DFT results

GaAlSbBi (space group P3m1), Zn substituting for Ga, under +0.75% of biaxial strain in the (0001) plane (on the ordered crystal's own axes), 1 in 9; PBE; ΔE<sub>sub</sub>: 0.28 eV
ScGaN<sub>2</sub> (11-20) (space group P3m1), 6.7 Å film; PBEsol; surface formation energy: 1.45 J/m2